## La₂Mn₄RhB₄ (Fmmm, #69)
r²SCAN results
average nearest-neighbor distance around Rh (CN = 4): 2.236 angstrom